Calculated properties

crystal; system; functional; remark; result
dissociation of adsorbed SiH4 into adsorbed SiH3 and H on Cl-precovered Mo(110) (5.3 Cl atoms per nm²); A = 1.12 nm²; harmonic transition-state theory on RPBE//rev-vdW-DF2; "the layer rearranges into a higher form than its reference, and a lower one may exist; it may split as it lands"; "log10 kf(200 °C) in s⁻¹ 13.0; log10 kf(300 °C) in s⁻¹ 13.0; log10 kf(400 °C) in s⁻¹ 13.0"
the reaction HCHO* → CH2* + O* on Al/Sc-terminated Al3Sc(111); -; harmonic transition-state theory on r2SCAN+rVV10//rev-vdW-DF2; the same calculation in rev-vdW-DF2 missed its lab check on barriers; "log10 kf(200 °C) in s⁻¹ 5.9; log10 kf(300 °C) in s⁻¹ 7.3; log10 kf(400 °C) in s⁻¹ 8.2; log10 kb (s⁻¹ per site, unit coverages) at 300 °C -11.1; log10 of the fraction of gas-phase collisions with the surface that lead to reaction at 300 °C 0.0"
Co(CO)2* dissociation into Co(CO)* and CO* on the Co/Si-terminated CoSi(100) surface; -; harmonic transition-state theory on optB88-vdW//rev-vdW-DF2; "the same calculation in rev-vdW-DF2 missed its lab check on barriers; no saddle was found on the path"; "log10 kf(200 °C) in s⁻¹ 9.5; log10 kf(300 °C) in s⁻¹ 10.3; log10 kf(400 °C) in s⁻¹ 10.8; log10 kb (s⁻¹ per site, unit coverages) at 300 °C 11.0"
surface reaction RhF6(ads) + SiH3(ads) → RhF5(ads) + SiH3F(ads) on the Si-terminated (011) surface of MnP-type RhSi (lattice parameters b < a < c); -; harmonic transition-state theory on optB88-vdW//rev-vdW-DF2; "the same calculation in rev-vdW-DF2 missed its lab check on barriers; only an estimate, as no saddle converged"; "log10 of the forward reaction rate per site in s⁻¹ at unit coverages and 200 °C 4.7; log10 of the forward reaction rate per site in s⁻¹ at unit coverages and 300 °C 6.1; log10 of the forward reaction rate per site in s⁻¹ at unit coverages and 400 °C 7.1; log10 kb (s⁻¹ per site, unit coverages) at 300 °C -9.0"
dissociation of adsorbed CH3C(CH3)CH3 into adsorbed CH3C(CH2)CH3 and H on Ru(10-11); -; harmonic transition-state theory on rev-vdW-DF2; this method missed its lab check on barriers; "log10 kf(200 °C) in s⁻¹ 13.0; log10 kf(300 °C) in s⁻¹ 13.1; log10 kf(400 °C) in s⁻¹ 13.1; log10 kb (s⁻¹ per site, unit coverages) at 300 °C 4.6"
(CH3)2NNH2* dissociation into N(CH3)2* and NH2* on the N/Ti-terminated TiN(100) surface; -; harmonic transition-state theory on RPBE//rev-vdW-DF2; -; "log10 kf(200 °C) in s⁻¹ 9.4; log10 kf(300 °C) in s⁻¹ 10.1; log10 kf(400 °C) in s⁻¹ 10.5; log10 kb (s⁻¹ per site, unit coverages) at 300 °C -7.6; log10 of the fraction of gas-phase collisions with the surface that lead to reaction at 300 °C -8.2"
SiCl_ads → Cl_ads + Si_ads on Si-precovered Rh(211), with 23.4 × 10^14 Si atoms/cm² already on the surface; A = 1.07 nm²; harmonic transition-state theory on r2SCAN+rVV10//rev-vdW-DF2; "the same calculation in rev-vdW-DF2 missed its lab check on clean surfaces' barriers; the surface itself rearranges; the layer rearranges into a lower form than its reference; an adsorbed state may be short-lived; the layer has a lower arrangement that the search missed; the barrier may be far too high, as the path may not begin at the reactant's lowest pose; counts from the reactant's rearranged layer; the top may be too high, as its layer is in a higher form than the reactant's; only an estimate, as no saddle converged; the slab's lower magnetic state isn't used; may be too fast, as any rise to the separated fragments isn't counted"; "log10 kf(200 °C) in s⁻¹ 4.5; log10 kf(300 °C) in s⁻¹ 5.9; log10 kf(400 °C) in s⁻¹ 6.9"
reaction Ni(tmeda)Cl* + Al(CH3)3Cl* → Ni(tmeda)(CH3)Cl* + Al(CH3)2Cl* on Al/Ni-terminated NiAl(110); tmeda: tetramethylethylenediamine; harmonic transition-state theory on rev-vdW-DF2; "this method missed its lab check on barriers; the barrier may be far too high, as the path may not begin at the reactant's lowest pose; only an estimate, as no saddle converged; further bonds break past the saddle"; "log10 of the forward reaction rate per site in s⁻¹ at unit coverages and 200 °C -13.4; log10 of the forward reaction rate per site in s⁻¹ at unit coverages and 300 °C -8.8; log10 of the forward reaction rate per site in s⁻¹ at unit coverages and 400 °C -5.5"